[r2SCAN] tetragonal Hf4GaP [P4/mcc]: 5d orbital population per Hf atom (occupied states) = 3.1, occupied Hf 5d band centre relative to EF = -1.69 eV, 4s orbital population per Ga atom (occupied states) = 1.0, occupied Ga 4s band centre relative to EF = -6.79 eV, 4p orbital population per Ga atom (occupied states) = 2.5, occupied Ga 4p band centre relative to EF = -2.59 eV
[r2SCAN] monoclinic YbReN3 [C2/c]: 2p orbital population per N atom (occupied states) = 4.0, N 2p-band center vs. VBM (occupied states) = -4.57 eV
[r2SCAN] AgZn4Ga [C2/c]: 4p orbital population per Ga atom (occupied states) = 3.3, occupied Ga 4p band centre relative to EF = -3.79 eV
[r2SCAN] tetragonal Y2Rh5SnSi2 [P4/mbm]: 4d orbital population per Y atom (occupied states) = 2.0, occupied Y 4d band centre relative to EF = -3.37 eV, 4d orbital population per Rh atom (occupied states) = 8.4, occupied Rh 4d band centre relative to EF = -3.19 eV, 5s orbital population per Sn atom (occupied states) = 1.3, occupied Sn 5s band centre relative to EF = -8.32 eV
[r2SCAN+rVV10] monoclinic Rb6At2Cl3 [C2/m]: 4p orbital population per Rb atom (occupied states) = 6.0, occupied Rb 4p band centre relative to EF = -13.27 eV, 6p orbital population per At atom (occupied states) = 5.7, occupied At 6p band centre relative to EF = -3.97 eV, 3p orbital population per Cl atom (occupied states) = 5.8, occupied Cl 3p band centre relative to EF = -5.26 eV
[r2SCAN] La8NiIr5 [I-4]: 5d orbital population per La atom (occupied states) = 2.1, occupied La 5d band centre relative to EF = -2.38 eV, 4f orbital population per La atom (occupied states) = 0.2, occupied La 4f band centre relative to EF = -1.95 eV, 3d orbital population per Ni atom (occupied states) = 8.9, occupied Ni 3d band centre relative to EF = -1.53 eV
[r2SCAN] tetragonal Cs5Au4I [P4/mmm]: 5p orbital population per Cs atom (occupied states) = 6.0, Cs 5p-band center vs. VBM (occupied states) = -8.52 eV, 5d orbital population per Au atom (occupied states) = 10, Au 5d-band center vs. VBM (occupied states) = -2.04 eV, 5p orbital population per I atom (occupied states) = 5.7, I 5p-band center vs. VBM (occupied states) = -1.85 eV
[r2SCAN+rVV10] C10H11F3O2S [P21]: 2p orbital population per C atom (occupied states) = 2.7, C 2p-band center vs. VBM (occupied states) = -4.96 eV, 1s orbital population per H atom (occupied states) = 0.7, H 1s-band center vs. VBM (occupied states) = -5.50 eV, 2p orbital population per O atom (occupied states) = 4.8, O 2p-band center vs. VBM (occupied states) = -3.45 eV
[r2SCAN+rVV10] CrMo2Se2S4 [R3m]: 3d orbital population per Cr atom (occupied states) = 5.0, Cr 3d-band center vs. VBM (occupied states) = -2.29 eV, 4d orbital population per Mo atom (occupied states) = 5.1, Mo 4d-band center vs. VBM (occupied states) = -3.63 eV, 4p orbital population per Se atom (occupied states) = 4.3, Se 4p-band center vs. VBM (occupied states) = -3.21 eV
[r2SCAN] CoInSn3 [C2/m]: 5s orbital population per Sn atom (occupied states) = 1.5, occupied Sn 5s band centre relative to EF = -6.82 eV, 5p orbital population per Sn atom (occupied states) = 2.5, occupied Sn 5p band centre relative to EF = -3.23 eV
[r2SCAN] Mn6Ni16As7 [Fm-3m]: 4p orbital population per As atom (occupied states) = 3.9, occupied As 4p band centre relative to EF = -5.63 eV
[r2SCAN+rVV10] monoclinic C6H14Cl2N8Sn [P2_1/c]: 2p orbital population per N atom (occupied states) = 3.5, N 2p-band center vs. VBM (occupied states) = -4.75 eV, 1s orbital population per H atom (occupied states) = 0.7, H 1s-band center vs. VBM (occupied states) = -6.41 eV, 3p orbital population per Cl atom (occupied states) = 5.6, Cl 3p-band center vs. VBM (occupied states) = -1.11 eV